Calculated properties

rhombohedral Pb₂BaI₆ (No. 166), neutral iodine antisite on the lead site, supercell of 36 atoms; HSE06+D3(BJ); theoretical maximum bandgap in the neighbourhood of the Fermi energy: 0.691 eV; theoretical gap between the highest occupied and lowest unoccupied levels: 0.662 eV; net spin magnetization integrated over the cell: 1 Bohr magnetons; largest local spin magnetic moment μ_spin: 0.481 Bohr magnetons
CsCuC2 (P42/mmc); HSE; theoretical maximum bandgap in the neighbourhood of the Fermi energy: 2.962 eV; theoretical gap between the highest occupied and lowest unoccupied levels: 2.962 eV
CdZnTe2 (R3m), neutral Te interstitial, under -3% of biaxial strain in the (0001) plane ({111} on the underlying cubic axes), 28-atom cell; GGA-PBEsol; theoretical maximum bandgap in the neighbourhood of the Fermi energy: 0.739 eV; theoretical gap between the highest occupied and lowest unoccupied levels: 0.739 eV
tetragonal Ga₃InP₂As₂ (No. 115), neutral gallium antisite on the indium site, supercell of 32 atoms; GGA-PBEsol; theoretical maximum bandgap in the neighbourhood of the Fermi energy: 0.612 eV; theoretical gap between the highest occupied and lowest unoccupied levels: 0.612 eV
VPO4F (C2/c), Ti substituting for V, 1 in 4; HSE (remark: doubtful); theoretical maximum bandgap in the neighbourhood of the Fermi energy: 2.880 eV
BaCdS2 (Pnma), Zn substituting for Cd, 1 in 8; HSE (remark: doubtful: this method may have relaxed the cell to another structure than the given one); theoretical maximum bandgap in the neighbourhood of the Fermi energy: 2.765 eV; theoretical gap between the highest occupied and lowest unoccupied levels: 2.765 eV
zinc-blende BePo; DFT-LDA; theoretical maximum bandgap in the neighbourhood of the Fermi energy: 1.523 eV; theoretical gap between the highest occupied and lowest unoccupied levels: 1.523 eV
tetragonal ZnMg₇O₈ (No. 123), neutral vacant magnesium site (site 4 of 4), supercell of 32 atoms; MN15; theoretical maximum bandgap in the neighbourhood of the Fermi energy: 5.513 eV; theoretical gap between the highest occupied and lowest unoccupied levels: 0.000 eV
CoVO4 (C2/m), Hf substituting for V, 1 in 6; HSE; theoretical maximum bandgap in the neighbourhood of the Fermi energy: 2.372 eV; theoretical gap between the highest occupied and lowest unoccupied levels: 2.372 eV; net spin magnetization integrated over the cell: 1 Bohr magnetons; largest local spin magnetic moment μ_spin: 0.829 Bohr magnetons
monoclinic AlSrSiN₃ (No. 4); N12-SX; theoretical maximum bandgap in the neighbourhood of the Fermi energy: 4.652 eV; theoretical gap between the highest occupied and lowest unoccupied levels: 4.652 eV
monoclinic TiBa₂O₄ (No. 14), calcium replacing barium (8-fold site), 1/8 substitution; HSE; theoretical maximum bandgap in the neighbourhood of the Fermi energy: 5.576 eV; theoretical gap between the highest occupied and lowest unoccupied levels: 5.576 eV
W2Mo2Se5Te3 (Pm), neutral Se vacancy (site 1 of 5), 24-atom cell; DD-RSH-CAM; theoretical maximum bandgap in the neighbourhood of the Fermi energy: 0.955 eV; theoretical gap between the highest occupied and lowest unoccupied levels: 0.955 eV
gittinsite (ZrCaSi₂O₇), gallium replacing silicon, 1/6 substitution; HSE; theoretical maximum bandgap in the neighbourhood of the Fermi energy: 4.540 eV; theoretical gap between the highest occupied and lowest unoccupied levels: 1.968 eV; net spin magnetization integrated over the cell: 1 Bohr magnetons; largest local spin magnetic moment μ_spin: 0.780 Bohr magnetons
orthorhombic NbZrO₄F (No. 17), sulfur replacing oxygen (next to 1 Nb), 1/16 substitution; HSE; theoretical maximum bandgap in the neighbourhood of the Fermi energy: 3.196 eV; theoretical gap between the highest occupied and lowest unoccupied levels: 3.196 eV
monoclinic Ba₂SiSSe₃ (No. 11), neutral vacant barium site (11-fold site), supercell of 28 atoms; HSE (remark: doubtful: the run may have ended in a false, metastable or unconverged electronic or spin state); theoretical maximum bandgap in the neighbourhood of the Fermi energy: 3.242 eV; theoretical gap between the highest occupied and lowest unoccupied levels: 0.000 eV
trigonal Sn₃Ge₃Se₅Te (No. 156); N12-SX; theoretical maximum bandgap in the neighbourhood of the Fermi energy: 0.286 eV; theoretical gap between the highest occupied and lowest unoccupied levels: 0.286 eV